Calculated properties

The C_N–Mg_B complex in zincblende BN (charge 0, C3v symmetry) was studied in r2SCAN, where its mean C–B distance (defect C to 3 B neighbours) equals 1.545 Å and its net spin magnetic moment equals 0 Bohr magnetons.